{"formula": "Ca1 O6 Sn2 Sr1", "sg": "Amm2, No. 38", "xc": "rigid-ion Morse (force field)", "remark": "without LO-TO splitting", "maximum zone-center phonon frequency (no LO-TO splitting) [cm^-1]": 781}